Calculated properties

Formula; Symmetry; Method; Result
ordered Mg₀.₂₅Cd₀.₇₅Te; I4̄2m, no. 121; r²SCAN; "volumetric mass density 5.19 g/cm3; decomposition energy ΔEd (compound minus competing phases) 2 meV atom⁻¹; cohesive energy 2.44 eV atom⁻¹"
Bi₂Rb; Fd3̄m, no. 227; r2SCAN+rVV10; "a-axis plasma frequency 6.54 eV; plasma frequency along the b axis 6.54 eV; Drude plasma frequency for E ∥ c 6.54 eV; ħω_p (largest principal component) 6.54 eV"
CaPt6P2; Pa-3; r²SCAN; cell volume per atom 17 Å3/atom
ThTl3; Pm-3m; r²SCAN; ΔEf -0.2 eV atom⁻¹